TaCr$_{3}$S$_{8}$ (R-3m) by r²SCAN (remark: has imaginary modes; without LO-TO splitting) → highest zone-center phonon 385 cm⁻¹
ZrHfS$_{4}$ (C2/m) by HSE06 → electronic permittivity 6.88, refractive index 2.62, birefringence 0.773, reflectance below the gap 0.201, electronic polarisability 22.0 Å³ per formula unit